Simulation summary

Compound	Case	Functional	Bond length from Cu to the ligand's sulfuryl O [Å]	Length of the Cu–O(H) bond [Å]
aqueous [Cu(SO4)(OH)]²⁻	linear, singlet, ligand bound by 1 sulfuryl O; ligand, in any protonation state: sulfate	B3LYP-D4/C-PCM with no outer waters	1.880	1.846